## β-zinc pyrovanadate [C2/m], P = 6 GPa
DFT (LDA) results
orientationally averaged effective hole mass (harmonic average): 2.215 m_0